r2SCAN run on the 180° domain wall on (110) in polar orthorhombic (Pca21) HfO2, with the tetragonal pattern reversed and the polar layers shifted by half a cell (remark: not checked against measurements) finished: σ_DW = 777.5 mJ/m², coherent domain-wall motion barrier per step, with O kept in its cation tetrahedron = 133.7 mJ/m², ΔP across the domain wall with O confined to its cation tetrahedron = 104.2 μC cm⁻²
PBEsol run on 180-degree domain wall lying in (100) in ferroelectric Pca21 ZrO2, tetragonal mode keeps its sign, polar-layer registry shifted by half a unit cell, lattice strain of 0% in a and -1.5% in b, normal to the polar direction (remark: not checked against measurements) finished: σ_DW = 416 mJ/m², ΔP across the domain wall with O confined to its cation tetrahedron = 114.6 μC cm⁻²